Calculated properties

At the LDA level, AlBN2 (Pmn21) (+1% biaxial strain in the (100) plane) shows a calculated band gap of 4.07 eV. According to DD-RSH-CAM, AuSeCl (P-1) has a calculated band gap of 1.35 eV. According to DD-RSH-CAM, SrMg2Si2O7 (Imm2) has a calculated band gap of 7.83 eV. According to r²SCAN, BaTl2As2 (R-3m) has a density of 7.197 g/cm³, a mean distance to the nearest neighbour of 2.918 Å, a lattice constant a of 4.466 Å, a lattice constant c of 27.89 Å and a mean distance from the Tl site to its 4 nearest neighbours of 2.831 Å.